Calculated properties

Dy-site Ta (Ta_Dy) in C-type Dy2O3 (substitutional on Wyckoff letter d (multiplicity 24), surrounded by 6 oxygen atoms averaging 2.28 Å away) was studied in DD-RSH-CAM (remark: a charge may not be stable), where its ZPL (h⁺ capture at q = +1) equals 5.57 eV, its E_rel (h⁺ capture at q = +1) equals 1.15 eV, its ⟨ħω⟩ (h⁺ capture, initial q = +1) equals 75 meV, its lower bound on the Huang–Rhys factor S for hole capture in charge state +1 equals 15.3, its classical nonradiative hole-trapping barrier (defect charge +1 before capture) equals 4.26 eV and its emission peak energy for radiative hole capture in charge state +1 equals 4.42 eV.
Within DD-RSH-CAM, the Ti interstitial (Ti_i) in zinc-blende BP (remark: a lower state may be missing; this method missed its lab check on levels) is found to have a ZPL position for electron capture by a center of charge +2 of 1.57 eV, a lattice relaxation energy for electron capture by the +2 charge state of 0.08 eV, an E_em (radiative e⁻ capture, initial charge +2) of 1.50 eV and a photoluminescence linewidth at 300 K for recombination of a conduction-band electron with the defect in charge state +2 of 0.15 eV.
Within HSE06 hybrid DFT, interstitial Cr in BN (space group F-43m) (remark: a lower state may be missing; this method missed its lab check on levels) is found to have a ZPL (h⁺ capture at q = 0) of 3.00 eV, an E_rel (h⁺ capture at q = 0) of 0.66 eV, a ⟨ħω⟩ (h⁺ capture, initial q = 0) of 130 meV, a lower bound on the Huang–Rhys factor S for hole capture in charge state 0 of 5.1, a classical nonradiative hole-trapping barrier (defect charge 0 before capture) of 2.05 eV and an emission peak energy for radiative hole capture in charge state 0 of 2.33 eV.
Within HSE06 hybrid DFT, Ir on Ga's site in β-Ga2O3 (space group C2/m) (on the 4i site with 6 O neighbours at a mean 2.00 Å) is found to have a ZPL (h⁺ capture at q = 0) of 2.31 eV, an E_rel (h⁺ capture at q = 0) of 0.73 eV, a ⟨ħω⟩ (h⁺ capture, initial q = 0) of 79 meV, a lower bound on the Huang–Rhys factor S for hole capture in charge state 0 of 9.3, a classical nonradiative hole-trapping barrier (defect charge 0 before capture) of 0.86 eV and an emission peak energy for radiative hole capture in charge state 0 of 1.58 eV.
Within r2SCAN with HSE06 band edges, the C interstitial (C_i) in rutile MgF2 (remark: a lower state may be missing) is found to have a ZPL (h⁺ capture at q = -1) of 7.09 eV, an E_rel (h⁺ capture at q = -1) of 1.85 eV, a ⟨ħω⟩ (h⁺ capture, initial q = -1) of 69 meV, a lower bound on the Huang–Rhys factor S for hole capture in charge state -1 of 26.9, a classical nonradiative hole-trapping barrier (defect charge -1 before capture) of 3.71 eV and a 300 K emission peak width (FWHM) for capture of a VBM hole by the -1 charge state of 0.90 eV.
The Ag interstitial (Ag_i) in 4H-SiC (space group P6_3mc, #186) was studied in HSE06 hybrid DFT (remark: a lower state may be missing; this method missed its lab check on levels), where its ZPL position for electron capture by a center of charge +2 equals 2.76 eV, its lattice relaxation energy for electron capture by the +2 charge state equals 0.52 eV, its average vibrational quantum for electron capture by a centre of charge +2 equals 61 meV, its Huang–Rhys factor (lower bound) for electron capture in the +2 charge state equals 8.6, its classical activation energy for non-radiative electron capture by a centre of charge +2 equals 2.40 eV and its E_em (radiative e⁻ capture, initial charge +2) equals 2.24 eV.
Within DD-RSH-CAM, Zr-site Ba (Ba_Zr) in ferroelectric orthorhombic ZrO2 is found to have a ZPL position for electron capture by a center of charge -1 of 4.43 eV, a lattice relaxation energy for electron capture by the -1 charge state of 1.57 eV, an average vibrational quantum for electron capture by a centre of charge -1 of 71 meV, a Huang–Rhys factor (lower bound) for electron capture in the -1 charge state of 22.2, a classical activation energy for non-radiative electron capture by a centre of charge -1 of 1.31 eV and an E_em (radiative e⁻ capture, initial charge -1) of 2.87 eV.
Within HSE06 hybrid DFT, B on S's site in Ge4Se3S (space group P-1) (an ordered alloy) is found to have a ZPL position for electron capture by a center of charge -1 of 0.76 eV, a lattice relaxation energy for electron capture by the -1 charge state of 0.21 eV, an average vibrational quantum for electron capture by a centre of charge -1 of 30 meV, a Huang–Rhys factor (lower bound) for electron capture in the -1 charge state of 7.2, a classical activation energy for non-radiative electron capture by a centre of charge -1 of 0.35 eV and an E_em (radiative e⁻ capture, initial charge -1) of 0.55 eV.
Sb on Zn's site in zinc-blende ZnSe (space group F-43m) was studied in DD-RSH-CAM, where its ZPL (h⁺ capture at q = 0) equals 2.17 eV, its E_rel (h⁺ capture at q = 0) equals 0.53 eV, its ⟨ħω⟩ (h⁺ capture, initial q = 0) equals 16 meV, its lower bound on the Huang–Rhys factor S for hole capture in charge state 0 equals 32.1, its classical nonradiative hole-trapping barrier (defect charge 0 before capture) equals 1.27 eV and its emission peak energy for radiative hole capture in charge state 0 equals 1.64 eV.
Within r2SCAN with HSE06 band edges, the Ta interstitial (Ta_i) in HfZrO4 (space group P-1, #2) (ordered alloy) (remark: a lower state may be missing; an unsure finite-size correction) is found to have a ZPL (h⁺ capture at q = +3) of 2.95 eV, an E_rel (h⁺ capture at q = +3) of 0.73 eV, a ⟨ħω⟩ (h⁺ capture, initial q = +3) of 69 meV, a lower bound on the Huang–Rhys factor S for hole capture in charge state +3 of 10.7, a classical nonradiative hole-trapping barrier (defect charge +3 before capture) of 1.67 eV and a 300 K emission peak width (FWHM) for capture of a VBM hole by the +3 charge state of 0.57 eV.
The Mo interstitial (Mo_i) in GeSi3 (space group P-4m2, #115) (ordered alloy) was studied in HSE06 hybrid DFT (remark: a lower state may be missing; this method missed its lab check on levels), where its ZPL position for electron capture by a center of charge +1 equals 0.62 eV, its lattice relaxation energy for electron capture by the +1 charge state equals 0.06 eV, its E_em (radiative e⁻ capture, initial charge +1) equals 0.56 eV and its photoluminescence linewidth at 300 K for recombination of a conduction-band electron with the defect in charge state +1 equals 0.13 eV.
O on N's site in ScAl7N8 (space group Cm) (an ordered alloy, on the 2a site with 3 Al + 1 Sc neighbours at a mean 1.92 Å) was studied in DD-RSH-CAM (remark: a lower state may be missing; a charge may not be stable; this method missed its lab check on levels), where its ZPL (h⁺ capture at q = 0) equals 5.35 eV, its E_rel (h⁺ capture at q = 0) equals 1.25 eV, its ⟨ħω⟩ (h⁺ capture, initial q = 0) equals 72 meV, its lower bound on the Huang–Rhys factor S for hole capture in charge state 0 equals 17.4, its classical nonradiative hole-trapping barrier (defect charge 0 before capture) equals 3.34 eV and its emission peak energy for radiative hole capture in charge state 0 equals 4.09 eV.
Sc-site Zr (Zr_Sc) in cubic Sc2O3 (space group Ia-3, #206) (lattice site of multiplicity 8 and Wyckoff letter a, bonded to 6 O, bond lengths averaging 2.12 Å) was studied in HSE06 hybrid DFT (remark: a charge may not be stable; this method missed its lab check on levels), where its ZPL (h⁺ capture at q = 0) equals 5.09 eV, its E_rel (h⁺ capture at q = 0) equals 1.09 eV, its ⟨ħω⟩ (h⁺ capture, initial q = 0) equals 65 meV, its lower bound on the Huang–Rhys factor S for hole capture in charge state 0 equals 16.8, its classical nonradiative hole-trapping barrier (defect charge 0 before capture) equals 3.68 eV and its emission peak energy for radiative hole capture in charge state 0 equals 4.00 eV.
Within r2SCAN with HSE06 band edges, Ir on Al's site in wurtzite AlN (space group P63mc) is found to have a ZPL position for electron capture by a center of charge +1 of 3.16 eV, a lattice relaxation energy for electron capture by the +1 charge state of 0.63 eV, an average vibrational quantum for electron capture by a centre of charge +1 of 88 meV, a Huang–Rhys factor (lower bound) for electron capture in the +1 charge state of 7.2, a classical activation energy for non-radiative electron capture by a centre of charge +1 of 2.55 eV and a photoluminescence linewidth at 300 K for recombination of a conduction-band electron with the defect in charge state +1 of 0.57 eV.
Within HSE06 hybrid DFT, Ta-site Mn (Mn_Ta) in B-Ta2O5 (space group C2/c, #15) (remark: this method missed its lab check on levels) is found to have a ZPL (h⁺ capture at q = -2) of 2.39 eV, an E_rel (h⁺ capture at q = -2) of 1.10 eV, a ⟨ħω⟩ (h⁺ capture, initial q = -2) of 82 meV, a lower bound on the Huang–Rhys factor S for hole capture in charge state -2 of 13.4, a classical nonradiative hole-trapping barrier (defect charge -2 before capture) of 0.38 eV and an emission peak energy for radiative hole capture in charge state -2 of 1.29 eV.
Fe on B's site in cubic BAs (space group F-43m) was studied in r2SCAN with HSE06 band edges (remark: this method missed its lab check on levels), where its ZPL (h⁺ capture at q = -1) equals 1.10 eV, its E_rel (h⁺ capture at q = -1) equals 0.12 eV, its ⟨ħω⟩ (h⁺ capture, initial q = -1) equals 50 meV, its lower bound on the Huang–Rhys factor S for hole capture in charge state -1 equals 2.3, its classical nonradiative hole-trapping barrier (defect charge -1 before capture) equals 2.11 eV and its 300 K emission peak width (FWHM) for capture of a VBM hole by the -1 charge state equals 0.21 eV.
Within DD-RSH-CAM, the B interstitial (B_i) in α-MoTe2 (remark: a lower state may be missing; a charge may not be stable; this method missed its lab check on levels) is found to have a ZPL position for electron capture by a center of charge +1 of 0.60 eV, a lattice relaxation energy for electron capture by the +1 charge state of 0.19 eV, an average vibrational quantum for electron capture by a centre of charge +1 of 23 meV, a Huang–Rhys factor (lower bound) for electron capture in the +1 charge state of 8.3, a classical activation energy for non-radiative electron capture by a centre of charge +1 of 0.21 eV and an E_em (radiative e⁻ capture, initial charge +1) of 0.41 eV.
Within DD-RSH-CAM, the Li interstitial (Li_i) in rutile (TiO2) (remark: a lower state may be missing; this method missed its lab check on levels) is found to have a ZPL (h⁺ capture at q = 0) of 3.45 eV, an E_rel (h⁺ capture at q = 0) of 1.08 eV, a ⟨ħω⟩ (h⁺ capture, initial q = 0) of 82 meV, a lower bound on the Huang–Rhys factor S for hole capture in charge state 0 of 13.1, a classical nonradiative hole-trapping barrier (defect charge 0 before capture) of 1.30 eV and an emission peak energy for radiative hole capture in charge state 0 of 2.37 eV.
Within r2SCAN with HSE06 band edges, the N interstitial (N_i) in B3 AlP (remark: a lower state may be missing) is found to have a ZPL (h⁺ capture at q = -1) of 1.68 eV, an E_rel (h⁺ capture at q = -1) of 0.54 eV, a ⟨ħω⟩ (h⁺ capture, initial q = -1) of 52 meV, a lower bound on the Huang–Rhys factor S for hole capture in charge state -1 of 10.3, a classical nonradiative hole-trapping barrier (defect charge -1 before capture) of 0.60 eV and a 300 K emission peak width (FWHM) for capture of a VBM hole by the -1 charge state of 0.45 eV.
The C interstitial (C_i) in alpha-Al2O3 was studied in r2SCAN with HSE06 band edges (remark: a lower state may be missing), where its ZPL (h⁺ capture at q = 0) equals 4.08 eV, its E_rel (h⁺ capture at q = 0) equals 1.61 eV, its ⟨ħω⟩ (h⁺ capture, initial q = 0) equals 93 meV, its classical nonradiative hole-trapping barrier (defect charge 0 before capture) equals 0.95 eV and its 300 K emission peak width (FWHM) for capture of a VBM hole by the 0 charge state equals 0.94 eV.
Cd-site Cr (Cr_Cd) in wurtzite CdS (space group P6_3mc, #186) was studied in DD-RSH-CAM (remark: this method missed its lab check on levels), where its ZPL position for electron capture by a center of charge +1 equals 2.01 eV, its lattice relaxation energy for electron capture by the +1 charge state equals 0.57 eV, its average vibrational quantum for electron capture by a centre of charge +1 equals 37 meV, its Huang–Rhys factor (lower bound) for electron capture in the +1 charge state equals 15.4, its classical activation energy for non-radiative electron capture by a centre of charge +1 equals 0.92 eV and its E_em (radiative e⁻ capture, initial charge +1) equals 1.44 eV.
Within HSE06 hybrid DFT, N-site As (As_N) in wurtzite GaN is found to have a ZPL position for electron capture by a center of charge +1 of 2.58 eV, a lattice relaxation energy for electron capture by the +1 charge state of 0.55 eV, an average vibrational quantum for electron capture by a centre of charge +1 of 58 meV, a Huang–Rhys factor (lower bound) for electron capture in the +1 charge state of 9.5, a classical activation energy for non-radiative electron capture by a centre of charge +1 of 1.87 eV and an E_em (radiative e⁻ capture, initial charge +1) of 2.03 eV.
The C interstitial (C_i) in diamond-cubic Ge (space group Fd-3m, #227) was studied in r2SCAN with HSE06 band edges (remark: an unsure finite-size correction; a lower state may be missing; a charge may not be stable; this method missed its lab check on levels), where its ZPL position for electron capture by a center of charge +1 equals 0.41 eV.
Hf-site Y (Y_Hf) in monoclinic HfO2 was studied in r2SCAN with HSE06 band edges + a polaron self-interaction correction (remark: a charge may not be stable; this method missed its lab check on levels), where its ZPL position for electron capture by a center of charge 0 equals 4.93 eV, its lattice relaxation energy for electron capture by the 0 charge state equals 1.05 eV, its average vibrational quantum for electron capture by a centre of charge 0 equals 49 meV, its Huang–Rhys factor (lower bound) for electron capture in the 0 charge state equals 21.2, its classical activation energy for non-radiative electron capture by a centre of charge 0 equals 3.61 eV and its photoluminescence linewidth at 300 K for recombination of a conduction-band electron with the defect in charge state 0 equals 0.62 eV.